formula  case  functional  remark  result
Σ29 (520)[001] symmetric tilt grain boundary in CsCl-type IrAl  -  RPBE  not checked against measurements  work of separation 2.95 J/m²
Σ11 (113)[1-10] symmetric tilt grain boundary in fluorite NiSi2  -  DFT-PBEsol  not checked against measurements  work of separation 2.40 J/m²
coincidence interface of NiAl(110) with Al-terminated α-Al2O3(0001)  lattices matched 8:5 by surface cells, in-plane rotation 0°, Al2O3 lattice strained to fit by -1.8% and -3.7%  r2SCAN+rVV10  the same calculation in r2SCAN missed its lab check; an idealized interface; the partner is strained, as a thick film wouldn't be; a lower structure may exist; the conductor's atoms have changed the termination; the work of separation splits a layer arbitrarily  work of separation (each face keeping its interfacial atoms) 3.27 J/m²
Σ17 (410)[001] symmetric tilt grain boundary in CsCl-type RuAl  -  DFT-PBEsol  not checked against measurements; a lower structure may exist  work of separation 3.94 J/m²
Σ3 (112)[1-10] symmetric tilt grain boundary in rock-salt HfN  -  DFT (r2SCAN)  not checked against measurements  work of separation 3.23 J/m²
Σ83 (119)/[1-10] symmetrical tilt grain boundary of face-centered cubic Cu  -  DFT (r2SCAN)  not checked against measurements; the cut leaves faces that lie above the crystal's plain ones; may depend on the cell's size  work of separation 3.16 J/m²
(213) twin boundary in MnP-type NiSi  -  DFT-PBEsol  not checked against measurements  work of separation 3.36 J/m²
Σ51 (551)[1-10] symmetric tilt grain boundary in bcc Mo  -  DFT (r2SCAN)  not checked against measurements  work of separation 4.59 J/m²
CsCl-type RhAl Σ3 (55-1)/(117)[1-10] asymmetric tilt grain boundary  -  DFT (r2SCAN)  not checked against measurements  work of separation 3.42 J/m²
the Σ3 (552)/(112)[1-10] asymmetric tilt grain boundary in bcc Ta  -  DFT-PBEsol  not checked against measurements; may depend on the cell's size  work of separation 4.60 J/m²
Al-terminated θ-CuAl2(110)/O/Al2-terminated θ-CuAl2(110) junction with 8.2 O atoms/nm²  stacking from bottom to top, close-packed rows parallel  RPBE  the same calculation in r2SCAN missed its lab check; an idealized interface; the parted faces rebuild  work of separation (at the weakest cut) 1.18 J/m²
(201) boundary between β-Sn grains tilted symmetrically about [010]  -  DFT-PBEsol  not checked against measurements; a lower structure may exist; the work of separation may be too high; the cut leaves faces that lie above the crystal's plain ones; may depend on the cell's size; the boundary is a wide layer  work of separation 1.00 J/m²
the hcp Ru(0001) / 3.5 Cl atoms per nm² / hcp Ru(0001) junction  listed from the bottom up, close-packed rows parallel  DFT-PBEsol  the same calculation in r2SCAN missed its lab check; an idealized interface; the parted faces rebuild; a lower structure may exist  work of separation (at the weakest cut) 3.78 J/m²
asymmetric Σ3 (33-1)/(1 1 13) [1-10] tilt boundary in diamond-cubic silicon  -  hybrid DFT (HSE06)  not checked against measurements; may not be converged  work of separation 2.69 J/m²
Σ3 (55-7)/(-1-13)[1-10] asymmetric tilt grain boundary in fcc Au  -  DFT-PBEsol  not checked against measurements; a lower structure may exist; may depend on the cell's size  work of separation 1.85 J/m²
(21-32) twin in hexagonal close-packed hafnium  -  DFT (r2SCAN)  not checked against measurements; may depend on the cell's size; the boundary is a wide layer  work of separation 3.21 J/m²